DFT results

alpha-gallium phosphate (space group P3121), Ga-site Mg / r²SCAN with HSE06 band edges (remark: further charges may be stable) / transition level above valence band (0/-1) 2.24 eV / transition level below conduction band (0/-1) 4.44 eV
Sr2DyNbO6 (space group P21/c), W on Nb's site / HSE06 (remark: 4f levels left out) / transition level above valence band (+1/0) 3.91 eV / transition level below conduction band (+1/0) 0.97 eV / transition level above valence band (0/-1) 4.50 eV / transition level below conduction band (0/-1) 0.37 eV
HgCdTe2 (space group P3m1), Te-site N, site at 0 0 0.37, multiplicity 1, Wyckoff letter a / HSE06 / transition level above valence band (0/-1) 0.06 eV / transition level below conduction band (0/-1) 0.56 eV
Mg2SnS4 (space group Pnma), Cr on Sn's site / r²SCAN with HSE06 band edges / transition level above valence band (+2/+1) 0.49 eV / transition level below conduction band (+2/+1) 2.76 eV / transition level above valence band (+1/0) 0.69 eV / transition level below conduction band (+1/0) 2.55 eV / transition level above valence band (0/-1) 2.01 eV / transition level below conduction band (0/-1) 1.23 eV
AgTaS3 (space group Cmcm), missing S atom, 8f site at (0, 0.33, 0.57) / HSE06 (remark: further charges may be stable) / transition level above valence band (+2/+1) 0.28 eV / transition level below conduction band (+2/+1) 0.11 eV / transition level above valence band (+1/0) 0.36 eV / transition level below conduction band (+1/0) 0.03 eV
In7AlP8 (space group F-43m), Al-site Mg / HSE06 / transition level above valence band (0/-1) 0.06 eV / transition level below conduction band (0/-1) 1.64 eV
delafossite LaCuO2, O-site F / HSE06 (remark: further charges may be stable) / transition level above valence band (+1/-1) 2.86 eV / transition level below conduction band (+1/-1) 1.00 eV
Ba3ZnON2 (space group P4/mmm), Ba-site La, 2h site at (0.5, 0.5, 0.28) / DD-RSH-CAM (remark: further charges may be stable) / transition level above valence band (+1/0) 1.77 eV / transition level below conduction band (+1/0) 0.00 eV